Simulation summary

We ran MACE-MPA-0 (machine-learned potential) on Sb_Si in 3C-SiC (1-in-27 replacement) and found that its substitutional energy is 3.74 eV.

When In_Pt in Li₂PtH₄ (I4/mmm, no. 139) (1-in-4 replacement) is calculated with PBEsol, the substitutional energy is 2.88 eV.

When S_P in MoP (P3m1, no. 156) (1-in-18 replacement) is calculated with r²SCAN, the substitutional energy is 0.48 eV.

We ran PET-OMat-S (machine-learned potential) on Si_Al in Cu₂InAlO₄ (P3̄m1, no. 164) (1-in-4 replacement) and found that its substitutional energy is 2.75 eV.

When Al_Sn in SnSi₂Ge₃ (P3m1, no. 156) (1-in-4 replacement) is calculated with PBEsol, the substitutional energy is 0.12 eV.

We ran SevenNet-l3i5 (machine-learned potential) on N_O in cuprite-type Ag₂O (1-in-8 replacement) and found that its substitutional energy is 2.88 eV.

We ran r²SCAN on Sb_Co in Li₂CoCl₄ (Cmmm, no. 65) (1-in-4 replacement) (remark: doubtful: it includes the strain energy of another functional's geometry) and found that its substitutional energy is 0.90 eV.

We ran r²SCAN on C_N (next to 2 Ge and 2 Hf) in Hf₃Ge₃N₈ (Imm2, no. 44) (1-in-16 replacement) and found that its substitutional energy is 3.36 eV.

We ran SevenNet-l3i5 (machine-learned potential) on Y substituting for Tb in TbLaCo4 (F-43m) (1 in 4) and found that its substitutional energy is 0.01 eV.

When As substituting for P in Zn2PBr (R3m) (under +1% of biaxial strain in the (0001) plane (on the ordered crystal's own axes), 1 in 7) is calculated with PBEsol+D3(BJ) (remark: doubtful: it includes the strain energy of another functional's geometry), the substitutional energy is 0.15 eV.

We ran PBEsol on Mo_Sc in Sc₂AgGeN₄ (P6̄m2, no. 187) (1-in-8 replacement) (remark: doubtful) and found that its substitutional energy is 1.67 eV.

When Y_Zr in Hf₃ZrO₈ (P4̄2m, no. 111) (1-in-4 replacement) is calculated with LDA (remark: doubtful: it includes the strain energy of another functional's geometry), the substitutional energy is 2.33 eV.

We ran LDA on Zn_Ga in CdInGaSe₄ (I4̄, no. 82) (1-in-5 replacement) (remark: doubtful: it includes the strain energy of another functional's geometry) and found that its substitutional energy is 1.06 eV.

When P_S in shandite-type Rh₃Sn₂S₂ (1-in-8 replacement) is calculated with PBEsol, the substitutional energy is 0.17 eV.

We ran LDA on Ga_Al (3-fold site) in Al₂NP (P3m1, no. 156) (1-in-18 replacement) and found that its substitutional energy is 1.28 eV.

When Ge_Al in ZnAl₂ (Immm, no. 71) (1-in-18 replacement) is calculated with PET-MAD-S 1.6 (machine-learned potential), the substitutional energy is 0.40 eV.